Simulation summary

Calculations on cubic CuSn<sub>2</sub> (No. 225) with PET-OMat-S (machine-learned potential) yield a longitudinal speed of sound in a polycrystal of 3.461 km/s, a transverse speed of sound in a polycrystal of 1.494 km/s and an elastic Debye temperature of 177.0 K.

Calculations on the (11-20) face of rhombohedral AgCu<sub>6</sub> (No. 148) (6.8 Å film) with TM (remark: doubtful: it includes the strain energy of another functional's geometry) yield a surface energy of 2.00 J/m2.

Calculations on the neutral point defect V<sub>Ca</sub> in tetragonal CaRhGeSi<sub>2</sub> (No. 107) (25-atom cell, from the pure elements) with PET-MAD-S 1.6 (machine-learned potential) yield a formation energy of 3.37 eV.

Calculations on a film, in (100) orientation, of ScNiC<sub>2</sub> (about 8 Å thick) with DFT-LDA yield a work function of 4.03 eV.

Calculations on the (100) face of monoclinic Sr<sub>5</sub>Zn<sub>2</sub> (No. 15) (9.1 Å film) with SG4 yield a work function of 2.45 eV.

Calculations on tetragonal Rb<sub>2</sub>WClI<sub>4</sub>Br (No. 107) with HSE (remark: doubtful: it includes the strain energy of another functional's geometry) yield a formation energy of -0.98 eV/atom.

With DFT-LDA, we obtain for the (100) surface of Cu5Zn2Al (I4/mmm) (3.7 Å film) (remark: doubtful: it includes the strain energy of another functional's geometry) a surface energy of 2.12 J/m2.

With HSE, we obtain for the (110) face of monoclinic V<sub>2</sub>TaNb<sub>2</sub>C<sub>5</sub> (No. 12) (11.6 Å film) (remark: doubtful: it includes the strain energy of another functional's geometry) a surface energy of 3.19 J/m2.